Calculated properties

At the PBEsol (partly with r²SCAN force constants) + T-matrix and Boltzmann transport level, As on O's site in ZnInGaO4 (space group R3m) (ordered model, (1 Ga + 3 Zn)-coordinated O site, neutral, 1 unpaired electron, 1e20 defects/cm³) (remark: the same calculation in r2SCAN missed its lab check; leaves out scattering by the defect's spin or reorientation; the real, disordered material conducts heat much less well) shows a κL (⊥ c, 300 K) of 14.8 W m⁻¹ K⁻¹ and a κph(300 K) along c of 10.1 W m⁻¹ K⁻¹.